Within r2SCAN, the (101̄2) surface plane of N3 Ti4 Zn1 [P6₃/mmc, no. 194] is found to have a work function of 3.29 eV.